We ran LDA on the (100) surface of orthorhombic MgGeN2 (Pna21) (5.6 Å film) (remark: doubtful: it includes the strain energy of another functional's geometry) and found that its surface energy is 1.8 J/m2.
When a (010) slab of Mo4W (Fmmm) (slab thickness = 8.8 Å) is calculated with LDA, the surface energy is 3.3 J/m2.
When a (111) slab of CaF2-type cobalt disilicide (slab thickness = 12.4 Å) is calculated with GGA-PBEsol (remark: doubtful: it includes the strain energy of another functional's geometry), the surface energy is 1.7 J/m2.
When a (010) slab of Cu3AgCo (Imm2) (slab thickness = 5.5 Å) is calculated with GGA-PBE, the surface energy is 1.4 J/m2.
We ran GGA-PBE on the (010) surface of BaNCSCl (P21/m) (4.6 Å film) and found that its surface energy is 0.1 J/m2.
When a (110) slab of Re2Ta (I4/mmm) (slab thickness = 8.9 Å) is calculated with GGA-PBE (remark: doubtful: it includes the strain energy of another functional's geometry), the surface energy is 2.8 J/m2.
When the (11-20) surface of ScGaN2 (P3m1) (6.7 Å film) is calculated with GGA-PBEsol, the surface energy is 1.4 J/m2.
We ran PET-OMat-S (machine-learned potential) on the (10-10) surface of Ba2SrPt3Sb3 (R32) (9.1 Å film) and found that its surface energy is 0.6 J/m2.
We ran r²SCAN on the (100) surface of PtPdSi (I-4m2) (10.1 Å film) and found that its surface energy is 1.4 J/m2.
We ran GGA-PBEsol on a (11-20) slab of AlScN2 (R-3m) (slab thickness = 4.5 Å) and found that its surface energy is 3.1 J/m2.
We ran GGA-PBE on a (11-20) slab of Al2Ga3Sb5 (R3m) (slab thickness = 6.6 Å) and found that its surface energy is 0.5 J/m2.
When the (11-20) surface of AuAgIn (R3m) (6.2 Å film) is calculated with LDA, the surface energy is 1.0 J/m2.
We ran SevenNet-l3i5 (machine-learned potential) on a (001) slab of CoIrGeSi (P21) (slab thickness = 4.8 Å) and found that its surface energy is 1.4 J/m2.
When a (100) slab of Os2LaSi2 (I4/mmm) (slab thickness = 4.2 Å) is calculated with GGA-PBEsol, the surface energy is 2.3 J/m2.
We ran PBE+D3(BJ) on a (100) slab of AlInAg2Se4 (I-4) (slab thickness = 12.0 Å) (remark: doubtful: it includes the strain energy of another functional's geometry) and found that its surface energy is 0.8 J/m2.
When a (001) slab of GaLuO3 (C2/m) (slab thickness = 17.9 Å) is calculated with r²SCAN, the surface energy is 1.8 J/m2.
We ran SevenNet-0 (machine-learned potential) on a (100) slab of rutile-type silica (slab thickness = 8.4 Å) and found that its surface energy is 1.1 J/m2. When SiO2 (amorphous, fused silica) is measured, the mean surface energy is 0.3 J/m² (approximate, solid-vapour).
When the (001) surface of monoclinic ZrO2 (P21/c) (7.8 Å film) is calculated with SevenNet-l3i5 (machine-learned potential), the surface energy is 1.1 J/m2. In the lab, ZrO2 (monoclinic, P21/c) shows a mean surface energy of 3.4 J/m² (surface enthalpy, anhydrous surface, averaged over facets, calorimetry on nanoparticles).
When a (010) slab of CuCo9 (Amm2) (slab thickness = 12.5 Å) is calculated with LDA (remark: doubtful: it includes the strain energy of another functional's geometry), the surface energy is 3.8 J/m2.
We ran GGA-PBEsol on the (001) surface of Ta2V (Fmmm) (19.9 Å film) and found that its surface energy is 2.5 J/m2.
When a (11-20) slab of Ge3SSeTe (P3m1) (slab thickness = 4.0 Å) is calculated with r²SCAN, the surface energy is 0.2 J/m2.
When a (11-20) slab of ScLiTe2 (R3m) (slab thickness = 9.2 Å) is calculated with r²SCAN (remark: doubtful: it includes the strain energy of another functional's geometry), the surface energy is 0.1 J/m2.
When a (11-20) slab of Hg2SeTe (P3m1) (slab thickness = 8.9 Å) is calculated with PBE+D3(BJ) (remark: doubtful: it includes the strain energy of another functional's geometry), the surface energy is 0.2 J/m2.
We ran MACE-MPA-0 (machine-learned potential) on a (10-10) slab of CuCo (P-3m1) (slab thickness = 8.7 Å) and found that its surface energy is 1.8 J/m2.
When a (001) slab of pyrite-type CdS2 (slab thickness = 12.6 Å) is calculated with PBE+rVV10L (remark: doubtful: it includes the strain energy of another functional's geometry), the surface energy is 0.4 J/m2.
We ran SevenNet-0 (machine-learned potential) on a (010) slab of Au2O3 (gold(III) oxide) (Fdd2) (slab thickness = 6.4 Å) and found that its surface energy is 0.7 J/m2.
When a (010) slab of MoWGe2Si2 (Cmmm) (slab thickness = 12.1 Å) is calculated with GGA-PBE, the surface energy is 1.7 J/m2.
When the (010) surface of orthorhombic CaCl2 (Pnnm) (12.8 Å film) is calculated with MACE-MPA-0+D3(BJ) (machine-learned potential), the surface energy is 0.4 J/m2.
When the (010) surface of Hg2SSe (Cm) (4.3 Å film) is calculated with GGA-PBE (remark: doubtful: it includes the strain energy of another functional's geometry), the surface energy is 0.1 J/m2.
When a (110) slab of fluorite-type Ga2Au (slab thickness = 6.6 Å) is calculated with PBE+D3 (remark: doubtful: it includes the strain energy of another functional's geometry), the surface energy is 1.0 J/m2.
We ran GGA-PBEsol on a (100) slab of MoGeSi (I4mm) (slab thickness = 8.1 Å) and found that its surface energy is 2.6 J/m2.
When a (010) slab of CdMg5 (C2/m) (slab thickness = 14.3 Å) is calculated with GGA-PBE, the surface energy is 0.7 J/m2.